DFT results

formula  system  functional  remark  result
Al(CH3)/Ru(10-15)  -  RPBE//rev-vdW-DF2  the same calculation in rev-vdW-DF2 missed its lab check  formation energy relative to Al(s), CH4(g) and H2(g) -1.24 eV
SiF(CH3)2/Mo(110)  -  r2SCAN+rVV10//rev-vdW-DF2  the same calculation in rev-vdW-DF2 missed its lab check  E_f (vs. CH4(g), SiH4(g), HF(g), H2(g)) -2.27 eV
one extra H2O molecule (intact or dissociated into two OH groups) in low-density a-InGaZnO4 (5.53 g/cm³)  at a site beside a void where it rests at charge 0 as two hydroxyls, with O bonded to Ga at 1.87 Å, Zn at 1.94 Å, and O bonded to Zn at 2.02 Å, Zn at 2.02 Å, In at 2.42 Å, Fermi level at the conduction band minimum, against water vapour  HSE06  a learned potential made the glass; not checked against measurements, and a related check on crystals missed; without dispersion; one site in one model  defect formation energy, q = 0 -1.09 eV